Within PBEsol, double perovskite Ba2MgMoO6 is found to have a cell volume per atom of 13.1 Å^3/atom. trigonal HfTi3AlN3 in P-3m1 (uniaxial strain ε = +1.2% along [0001]) was studied in PET-OMat-S (machine-learned potential), where its cell volume per atom equals 12.1 Å^3/atom.